Computed values

crystal, case, method, remark, 0 K thermochemical limit for the reaction [eV]
gas-phase dissociative electron attachment e⁻ + c-C4H2F4 → C4HF4 (SMILES FC1(F)[C]=CC1(F)F) + H⁻, "parent molecule: 3,3,4,4-tetrafluorocyclobutene", CCSD(T)//ωB97X-D3(BJ), not checked against measurements, 4.27
electron-induced heterolytic cleavage H2CS → CH2⁺ + S⁻ in the gas phase, -, CCSD(T)//ωB97X-D3(BJ), not checked against measurements, 13.86